Compound; Symmetry; Case; Method; Remark; cut-off frequency below which phonon modes account for 50% of the lattice heat conduction [THz]; Phonon mean free path at 50% cumulative thermal conductivity [nm]
cubic AlAs; -; Ge atom occupying an As lattice site (Ge(As)), 300 K, defect conc. 1E20/cm3, q = +1, 2 unpaired e⁻, relaxation-time approx., excl. free-carrier scattering; r2SCAN + T-matrix and Boltzmann transport; "this method missed its lab check on dopants that give free carriers; the defect's scattering is probably a little low; leaves out scattering by the defect's spin or reorientation; rough, as its electronic state depends on the k-points; sensitive to a small gap between the defect's levels"; 1.7; 260
diamond cubic Si; Fd-3m; interstitial Pd, neutral, 1e20 defects/cm³, 300 K, relaxation-time approximation; r2SCAN + T-matrix and Boltzmann transport; "this method missed its lab check; rough, as an atom is too loosely held to be harmonic"; 3.5; 110